Computed values

Calculations on Bi on Al sites at the Σ9 (221)[1-10] STGB in fcc Al (GB coverage: 1 Bi/(0.48 nm²), loading: tension along the GB normal, T: 0 K, lateral lattice: fixed, bicrystal: 80 sites, min. width: 5.6 Å, GB spacing: 14 Å) with r2SCAN (remark: not checked against measurements; the boundary with Bi gave way in part first, so it may depend much on the loading steps) yield a segregation-induced change in ideal GB tensile strength relative to the clean GB of -30.5 %. Calculations on Pb on Cu sites at the Σ9 (221)[1-10] STGB in fcc Cu (GB coverage: 1 Pb/(0.39 nm²), loading: tension along the GB normal, T: 0 K, lateral lattice: fixed, bicrystal: 80 sites, min. width: 5.1 Å, GB spacing: 12 Å) with RPBE (remark: not checked against measurements; the boundary with Pb gave way in part first, so it may depend much on the loading steps) yield a segregation-induced change in ideal GB tensile strength relative to the clean GB of -29.1 %.